First-principles data

ordered PbGe0.5Sn0.5 in #156, -2.4% (0001) biaxial strain / HSE06 / calculated band-gap energy: 0.0 eV
FrBrCl in #12 / r²SCAN / unit-cell edge length a: 22.34 Å / b-axis length: 4.917 Å / length of lattice vector c: 4.917 Å / density ρ: 4.265 g/cm³ / mean nearest-neighbour (NN) spacing: 2.937 Å / conventional-cell β: 102.6 deg
Ti3Al5 in #47 / TM / enthalpy of formation: -0.4 eV per atom
WHfNbO6 in #149, in the unit cell of WHfTiO6 / PBEsol / mean nearest-neighbour (NN) spacing: 1.985 Å / mean distance d_avg of the 6 nearest atoms from the Nb site: 2.038 Å
Ga5P3Sb2 in R3m, +1.6% uniaxial strain along [11-20], other dimensions held / PBEsol / energy relative to the unstrained structure: 2.196 meV/atom / stress along the uniaxial loading direction (positive for tension): 1.855 GPa
CsKSe in #166 / r²SCAN / ε(0): 6
AlGa2P2Sb in #8, under biaxial strain of +2% in the (100) plane, other dimensions fixed / PBEsol (remark: doubtful) / ε(0): 15
MgSnS2 in #156 / SevenNet-l3i5 (machine-learned potential) / frequency of the lowest Γ-point optical mode (negative values denote imaginary frequencies): 52.04 cm^-1